With DFT (r2SCAN), we obtain for Ra3Ta2O8 (R-3m) a mean Bader basin volume (Ra) of 27.3 Å³, a mean Bader basin volume (Ta) of 11.7 Å³ and a mean Bader basin volume (O) of 17.0 Å³.
With r2SCAN + SOC, we obtain for Ni2MnAl (Fm-3m) a spin magnetisation of 1.18 T.